Computed values

Within DFT-PBEsol, a two-dimensional crystal of GaTe (remark: without LO-TO splitting) is found to have an ω_max(Γ) of 288 cm-1.

Within DFT-PBEsol, monoclinic Ta3VO10 (space group Pm) (biaxial ε_∥ = +1.5%, (100) plane) (remark: without LO-TO splitting) is found to have an ω_max(Γ) of 938 cm-1.

orthorhombic W3Nb3PtAg (space group Pmmm) was studied in r2SCAN+SOC, where its atomic volume equals 17 A^3/atom.

orthorhombic ZrVSiGe (space group Pmm2) was studied in DFT-PBEsol, where its mass density equals 6.325 g/cm^3, its average nearest-neighbour interatomic distance equals 2.647 Å, its unit-cell parameter a equals 3.500 Å, its unit-cell parameter b equals 3.924 Å, its lattice parameter c equals 4.643 Å and its mean bond length between the V site and its 12 nearest neighbours equals 2.870 Å.

Within DFT-PBEsol, trigonal Ga3Al3P5As (space group P3m1) (+1% (0001) biaxial strain, out-of-plane dimension fixed) (remark: doubtful) is found to have an average electron effective mass of 0.31 m_0.

trigonal GeBiSb3Te7 (space group P3m1) was studied in hybrid DFT (HSE06) (remark: doubtful: the step to a band edge, which was taken from another method's bands, may not hold here), where its calculated smallest direct gap equals 0.466 eV.

Within EAM (force field), hexagonal NiCu (space group P-6m2) is found to have an atomic volume of 12 A^3/atom.

Within AM05, tetragonal BaTiO3 (remark: doubtful: it includes the strain energy of another functional's geometry) is found to have a total-energy difference E − E_Pm-3m of -6.14 meV atom⁻¹.